## Nb2O5 (I4/mmm), at 1.5 GPa
rVV10 results
calculated smallest direct gap: 1.087 eV
observed: Nb2O5 (orthorhombic, Pbam) at ambient pressure: band gap 3.5 eV

## Si2GeO6 (C2)
r2SCAN results
calculated smallest direct gap: 5.669 eV